Calculated properties

When a (010) slab of BaMgF4 (barium magnesium fluoride) [Cmcm] (14.4 Å film) is calculated with r2SCAN-L, the ionization potential (IP) is 8.13 eV.

When a neutral vacant molybdenum site (site 3 of 7) in ordered W0.1875Mo0.8125 [Amm2] (32-atom cell, Mo-rich) is calculated with r2SCAN (remark: doubtful), the formation energy E_f is 3.21 eV.

When the (11-20) surface of NiCu3Al3 [R3m] (6.7 Å film) is calculated with PBEsol, the work function Φ is 4.51 eV.

When ordered BaPt2As0.25P0.75 [C222] is calculated with OFR2, the density of states within about 0.4 eV of the Fermi energy is 0.370 states/eV per atom and the alloy formation enthalpy from the I41/amd parent compounds BaPt2P and BaPt2As is -3.795 meV per atom.

When titanium at the scandium position (6-fold site) in Al2InSc5 [I4/mcm] (1 in 20) is calculated with r2SCAN, the a-axis length is 7.617 Å, the c-axis length is 12.05 Å, the mean distance between the dopant and its 6 nearest neighbours is 2.893 Å and the relative change in mean atomic volume is -1.400 %.

We ran PBEsol+SOC on a (001) slab of AmP (americium phosphide) [Fm-3m] (8.4 Å film) and found that its work function Φ is 3.62 eV.

We ran PBEsol on a (110) film of Fe2MnNi2Pd (about 7 Å thick (on the ordered crystal's own axes), with Pt for the outermost Mn) and found that its density of states within about 0.2 eV of the Fermi energy is 1.055 states/eV per atom, its electron spin polarization in an energy window around E_F is -55.05 % and its highest spin magnetic moment among all atomic sites is 3.125 μB.

We ran BEEF-vdW on a (010)-oriented Co3IrRu surface [Imm2] (5.3 Å film) and found that its calculated energy gap is 0.00 eV.

We ran r2SCAN on Ca2LaNi [P4mm] and found that its volume is 31.0 Å^3/atom.

We ran r2SCAN on Heusler Fe2SiTi and found that its bulk modulus B is 251 GPa.

When a neutral vacant tin site in S4SnW [P-3m1] (48-atom cell, from the pure elements) is calculated with rev-vdW-DF2 (remark: doubtful: it includes the strain energy of another functional's geometry), the formation energy E_f is 2.86 eV.

When V substituting for Pt in fluorite-type PtSn2 [Fm-3m] (1 in 8) is calculated with PBEsol (remark: doubtful), the substitution energy E_sub is 1.95 eV.

When NiCu2 [P-3m1] is calculated with MS-B86bl, the volume is 11.0 Å^3/atom.

We ran PBEsol on Ta substituting for Nb (site 2 of 3) in Nb5SnGe2 [Fmmm] (1 in 20) and found that its density of states within about 0.4 eV of the Fermi energy is 0.456 states/eV per atom.

We ran r2SCAN on Sn2Ge5Si5 [P-4m2] and found that its a-axis length is 4.045 Å and its c-axis length is 17.21 Å.

We ran r2SCAN+SOC on lanthanum at the barium position in AuBa2Sb [P4/mmm] (1 in 16) (remark: doubtful: it includes the strain energy of another functional's geometry) and found that its substitution energy E_sub is -0.16 eV.